DFT results

When SmYO2F2 in R3m, rhombohedral is calculated with SevenNet-0 (machine-learned potential), the bulk modulus is 119 GPa.
When Bi (R-3m) is measured, the bulk modulus is 31.5 GPa (298 K, isothermal). When simple cubic Bi is calculated with PET-OMAD-S (machine-learned potential), the bulk modulus is 46 GPa.
We ran rev-vdW-DF2 on B2NP in P-6m2 and found that its bulk modulus is 93 GPa.
When WMoTe4 in P-6m2 is calculated with rev-vdW-DF2, the bulk modulus is 40 GPa.